First-principles data

PdNi7 (C2/m) by GGA-PBEsol → formation energy per atom 0.0 eV/atom
In₃AlO₆ (No. 8) by SevenNet-0 (machine-learned potential) (remark: doubtful: it relaxed to a cell whose proportions differ from the given one's by over 8%) → formation energy per atom -1.8 eV/atom
NiZnGa₂ (No. 164) by TPSS (remark: doubtful: it includes the strain energy of another functional's geometry) → formation energy per atom -0.1 eV/atom
RuVCN (P3m1) by r²SCAN → formation energy per atom -0.3 eV/atom
Pd₆MnO₈ (No. 225) by DFT-LDA (remark: doubtful: it includes the strain energy of another functional's geometry) → formation energy per atom -0.5 eV/atom
Cs₄CdCo₃F₁₂ (No. 5) by PBE+U → formation energy per atom -2.7 eV/atom
SrPbH₄ (No. 129) by vdW-DF-C09 → formation energy per atom -0.3 eV/atom
PdIrCo₄Pt₂ (No. 10) by WC (remark: doubtful: it includes the strain energy of another functional's geometry) → formation energy per atom 0.0 eV/atom
TaCrN₂ (No. 25) by GGA-PBEsol → formation energy per atom -1.0 eV/atom
CsAuO (Cmcm) by MACE-MPA-0+D3(BJ) (machine-learned potential) → formation energy per atom -0.8 eV/atom
NbZrGe₂O₈ (No. 25) by PBE+D3(BJ) → formation energy per atom -2.2 eV/atom
AuCuCl2 (P4/mmm) by GGA-PBEsol (remark: doubtful: it includes the strain energy of another functional's geometry) → formation energy per atom 0.1 eV/atom
AlB₂N₂P (No. 8) by GGA-PBEsol → formation energy per atom -0.6 eV/atom
HfZrTi2S8 (C2/m) by GGA-PBE → formation energy per atom -1.4 eV/atom
MgIn₃ (No. 221) by vdW-DF-cx → formation energy per atom -0.1 eV/atom
HfZr₃O₈ (No. 15) by GGA-PBE → formation energy per atom -3.4 eV/atom